Calculated properties

An O atom (bonded to 2 In and 1 Zn; 3.64 Å from the defect) at interstitial H (charge -1; as a hydroxyl; nearest metals Ga at 2.4 Å, In at 2.6 Å, In at 2.6 Å, Zn at 3.0 Å and Ga at 3.2 Å) in amorphous InGaZnO4 (cooled at 270 K/ps) was studied in HSE06 on r²SCAN geometries (remark: such values missed their lab check; a learned potential made the glass; it may ionize in a larger cell; metals trap two of the electrons, and in HSE06 such forms are almost never as stable as charge +1; includes a lasting rearrangement of the glass), where its quadrupole coupling C_Q of ¹⁷O equals 5.01 MHz.